DFT results

| Formula | System | Theory | Remark | Result |
|---|---|---|---|---|
| hydrolytic cleavage of the indium–phosphorus bond of the InP model compound In(OH)2(H2O)-PH2 by H2O in an aqueous medium | extra explicit H2O: 2, medium: pure water, reaction: hydrolysis | r2SCAN-D4/SMD//B3LYP-D4 | this method missed its lab check; the change with temperature is unreliable; the metal has fewer neighbors than in many solids, so may react far more easily than its film; the metal may hold too few waters; ωB97M-V's barriers on metals are below measured ones | log10 of the reaction rate per bond in 1/s from the Eyring equation for pure water at 80 °C 1.1; log10 of the reaction rate per bond in 1/s from the Eyring equation for pure water at 160 °C 1.7 |
| bare Ru(0001) surface | Si atom (bonded to N and 3 C) of intact adsorbed SiMe3(NMe2), adsorbed at a surface density of 0.99 × 10¹⁴ per cm² | RPBE ΔSCF on r2SCAN+rVV10 geometries | its lab check passed, but had no case like this; the hole is probably overscreened in this small cell | Si 2p3/2 XPS peak position on a Fermi-referenced binding-energy scale calibrated with one measured line 101.09 eV |
| wurtzite Al0.75Sc0.25N with 2.08% La on the cation sublattice | zero stress, one Al35Sc12LaN48 special quasirandom structure (SQS) | HSE06 | not checked against measurements | cell length a 3.236 Å; c lattice parameter 5.030 Å |
| SiHOCH(CH3)2* → CH3CH(CH3)O* + SiH* on Si-terminated C54-TiSi2(111) | - | rev-vdW-DF2 | not checked against measurements | energy of reaction with all species adsorbed separately 0.14 eV |
| amorphous Ta2O5 surface bearing 4.7 OH groups per nm² | reaction O-H* + Hf(MeCp)2Me2 → O-Hf(MeCp)2Me* + CH4 (Hf(MeCp)2Me2 = dimethylbis(methylcyclopentadienyl)hafnium), 1.27 nm² surface unit cell, gas-phase pressure of 10 Pa | transition-state theory on r2SCAN+rVV10 | this method missed its lab check on sticking probabilities; one patch of a glass that a learned potential made; the saddle covers only part of the step; the slab has a lower form | Arrhenius activation energy at 250 °C, relative to the adsorbed state 0.29 eV; log10 of the pre-exponential factor for the reaction from the adsorbed state in s⁻¹ at 250 °C 12.1; log10(k/s⁻¹) from the adsorbed state at 250 °C 9.3; log10 of the reverse rate constant in s⁻¹ at 250 °C -9.9; log10 of the reaction probability per surface collision at 250 °C 0.0 |
| NHNH on Ir(211) | - | rev-vdW-DF2 | - | shortest N-Ir distance (adsorbate N, surface Ir) 1.97 Å; nitrogen–hydrogen bond length in the adsorbate 1.03 Å; N-N bond length of the adsorbed species 1.32 Å |
| splitting of SiCl2OH* into SiCl2* and OH* on the tetragonal WSi2(112) surface with silicon as the outermost layer | - | rev-vdW-DF2 | this method missed its lab check; no saddle, as the path falls straight to the products; the top lies below the separated reactants or products | energy barrier of the proposed pathway from the adsorbed reactant -0.01 eV |
| bare Co(0001) | ordered monolayer of the phosphonic acid C8H19O3P (R-PO(OH)2 → RPO3H* + ½ H2, R = octyl), 4.76 molecules per nm², 1 per cell | BEEF-vdW on rev-vdW-DF2 geometries | not checked against measurements; uncertain by about 0.2 μB | ΔM_spin of the FM slab upon adsorption 0.0 μB per molecule |
| gas-phase dissociative electron attachment e⁻ + ReMe4 → ReMe3⁻ + CH3 | - | PBE0-D3(BJ)//ωB97X-D3(BJ) | not checked against measurements | reaction threshold energy from thermochemistry at 0 K 2.29 eV |
| 4H-SiC(0001), with one H on each top Si atom | band of the bend of SiH bonded to three C (8 modes per cell) at the reacting site after the step Si-H* + MoO2Cl2 → Si-MoO2Cl* + HCl, 1.0 nm² cell | GGA-PBEsol | not checked against measurements; the product may have lower forms; less sure, as it couples to atoms that were held | infrared band strength per cell for out-of-plane polarisation 0.4 km/mol |
| gaseous WF2 | - | ωB97M-V//PBE0-D3(BJ) | spin-orbit coupling is treated only roughly; a ground state's spin is unsure | multiplicity (2S + 1) of the ground state 3 |
| SiF2Cl⁺ + F + 2e⁻ channel in electron ionization of gaseous SiF3Cl | - | B2GP-PLYP-D3(BJ)//ωB97X-D3(BJ) | not checked against measurements | reaction threshold energy from thermochemistry at 0 K 15.37 eV |
| In2O3 with an amorphous structure | 12 O atoms (those within 4 Å of the defect) at an O vacancy holding one H (charge +1; as H on metal; the missing O was bonded to 4 In; nearest metals In at 1.9 Å, In at 2.2 Å, In at 2.3 Å, In at 2.5 Å and In at 3.7 Å) | r²SCAN | not checked against measurements; a learned potential made the glass; without the cell's charged background, about 0.2 eV higher per unit of positive charge | initial-state ⟨E_B(defect) − E_B(no defect)⟩ for the O 1s level of the same atoms 0.14 eV |
| the gas-phase protolysis Ru(C2H5)Cp(CO)2 + CH3CH(CH3)OH → Ru(CH3CH(CH3)O)Cp(CO)2 + C2H6 | - | PBE0-D3(BJ)//ωB97X-D3(BJ) | the same calculation in ωB97M-V missed its lab check on activation energies | ΔH‡(298 K) relative to separated reactants on the singlet surface 199.4 kJ/mol |
| adsorbed Ni(CO)4 on NiAl(110) (mixed Al/Ni termination, Al precoverage 12.8 nm⁻²) | supercell area of 0.94 nm² | RPBE//rev-vdW-DF2 | the same calculation in rev-vdW-DF2 missed its lab check on clean surfaces; the surface itself rearranges; an adsorbed state may be short-lived; it binds differently on the clean surface | ΔE_ads relative to the clean surface (positive = weaker adsorption) -0.01 eV |
| β-Si3N4 (0001) surface without adsorbates | surface N atom (bonded to N and 2 Si; 0.1 Å below the adsorbate-free surface's top heavy atom) beside reacted O3 (split into O (on Si) and O2 (on N and Si)), adsorbed at a surface density of 0.67 × 10¹⁴ per cm² | r2SCAN ΔSCF on r2SCAN+rVV10 geometries | its lab check passed, but had no case like this; the surface is metastable, as it has a lower form; other products may be lower | initial-state N 1s chemical shift referenced to the substrate signal 2.84 eV |